DFT results

We ran HSE on the (11-20) surface of ZnAlAsS (R3m) (5.9 Å film) and found that its electron affinity (EA) is 4.16 eV.
We ran r²SCAN on the Tl2PtCl5Br (100) surface (I4mm) (t_film = 6.9 Å) and found that its electron affinity (EA) is 5.24 eV.
When the La2OSe2 (100) surface (Cmc21) (t_film = 6.2 Å) is calculated with GGA-PBEsol, the electron affinity (EA) is 2.67 eV.
When a (100) thin film of BaCdBiF (thickness ≈ 9 Å, indices referred to the ordered cell, P substituted for the outermost Bi) is calculated with HSE, the electron affinity (EA) is 1.71 eV.
We ran HISS on the (001) surface of LiO (Pnma) (6.2 Å film) and found that its electron affinity (EA) is 0.89 eV.
When the K2NaNbSe4 (100) surface (I-42m) (t_film = 4.0 Å) is calculated with HSE, the electron affinity (EA) is 3.39 eV.
When the BaMgBiH (100) surface (P4/nmm) (t_film = 7.1 Å) is calculated with HISS, the electron affinity (EA) is 2.58 eV.
We ran r²SCAN on the Ge2Si (101) surface (I41/amd) (H-terminated 3.9 Å slab) and found that its electron affinity (EA) is 2.81 eV.
We ran HISS on the (110) surface of CdSiSb2 (I-42d) (6.7 Å film) and found that its electron affinity (EA) is 4.66 eV.
We ran HSE06+D3(BJ) on a two-dimensional crystal of Sn5S8Se2 (C2/m) (1 monolayer) and found that its electron affinity (EA) is 4.99 eV.
When the (110) surface of Ta2SnO6 (C2/m) (3.5 Å film) is calculated with r2SCAN+rVV10 (remark: doubtful: the cell's symmetry or starting geometry may have kept it from a lower structure), the electron affinity (EA) is 3.91 eV.
We ran rVV10 on a two-dimensional crystal of Bi2Sb2S3Se3 (Pmc21) (1 monolayer) (remark: doubtful) and found that its electron affinity (EA) is 4.86 eV.